Li2Ga2S3Se (space group C2) was studied in DFT-PBEsol, where its one-third of the trace of the high-frequency dielectric tensor equals 5.293 and its long-wavelength index of refraction (isotropic average) equals 2.301.
K3Ag3AsP (space group R3m) was studied in r2SCAN+D4, where its one-third of the trace of the high-frequency dielectric tensor equals 7.137 and its long-wavelength index of refraction (isotropic average) equals 2.671.